Simulation summary

LAK on r2SCAN geometries run on amorphous In-Ga-O with In:Ga = 1:1, Ga atom (bonded to 5 O; 3.02 Å from the defect) at an O vacancy (charge +2; the missing O was bonded to 2 In and 1 Ga; nearest metals In at 2.1 Å, In at 2.7 Å, Ga at 3.0 Å, Ga at 3.0 Å and Ga at 3.2 Å) (remark: such values missed their lab check; a learned potential made the glass; includes a lasting rearrangement of the glass) finished: ⁷¹Ga quadrupole coupling constant (C_Q) = 17.0 MHz
HSE06 on r2SCAN geometries run on amorphous Ga-Zn oxide (Ga:Zn = 1:1), Ga atom (bonded to 5 O; 2.98 Å from the defect) at interstitial H (charge -1; as a hydroxyl; nearest metals Zn at 2.5 Å, Zn at 2.6 Å, Zn at 3.0 Å, Ga at 3.0 Å and Zn at 3.2 Å) (remark: such values missed their lab check; a learned potential made the glass; metals trap two of the electrons) finished: ⁷¹Ga quadrupole coupling constant (C_Q) = 22.0 MHz